crystal; space group; case; theory; surface energy per unit area [J/m2]; observed
tetragonal BeCdP4Sn2(1 0 0) surface; I-4, No. 82; 14.2 Å slab; r²SCAN+rVV10; 1.17; -
Mo(0 0 1) surface; -; 7.9 Å slab; DFT (PBE); 3.32; Mo (Im-3m): mean surface energy = 1.96 J/m² (solid at melting point)